(111)-oriented Si slab with one Si-H bond per top atom, to which 0.9 HCl per nm² is then added, recoil ejection of H from the surface, primary knock-on atom H in the topmost position, 1 H–Si bond to the slab, directed along the normal toward vacuum, 1.15 nm² cell, 0 K / r2SCAN molecular dynamics (remark: not checked against measurements) / outward kinetic energy of the emitted hydrogen atom far from the surface, estimated for a recoil of 3.593 eV: 0.08 eV / outward kinetic energy of the emitted hydrogen atom far from the surface, estimated for a recoil of 5.137 eV: 1.66 eV
initially bare β-Si3N4(10-10), then modified (added HF: 0.8 per nm²), recoil ejection of H from the surface, kick along the outward normal to the H atom, which has 1 H-N bond to the surface and lies 1.33 Å below the highest atom, 1.32 nm² cell at 0 K / r2SCAN molecular dynamics (remark: not checked against measurements) / outward kinetic energy of the emitted hydrogen atom far from the surface, estimated for a recoil of 4.832 eV: 0.07 eV / outward kinetic energy of the emitted hydrogen atom far from the surface, estimated for a recoil of 6.222 eV: 1.69 eV